DFT results

crystal & symmetry & functional & result \\
\hline
rhombohedral CoPdF6 & R-3, rhombohedral & HSE06 hybrid DFT & calculated min. direct gap 2.30 eV \\
monoclinic Na2HPO4 & P21/c, monoclinic & GW (G0W0@r²SCAN) & calculated min. direct gap 8.81 eV; QP renormalization factor Z_VBM 0.82; Z factor at the conduction band edge 0.88 \\
monoclinic Sr2CeUO6 & P21/c, monoclinic & HSE06 hybrid DFT & calculated min. direct gap 3.06 eV \\
cubic Cs2RbVCl6 & Fm-3m, cubic & r²SCAN+U+rVV10 & calculated min. direct gap 1.68 eV \\